First-principles data

Calculations on tetragonal BaCaHfSnO$_{6}$ (space group I-4) with HSE06+D3(BJ) (remark: doubtful: it includes the strain energy of another functional's geometry) yield an energy of mixing ΔE$_{mix}$ (reference states: BaCaHf$_{2}$O$_{6}$ and BaCaSn$_{2}$O$_{6}$, both in space group I-42m) of -11.48 meV/atom.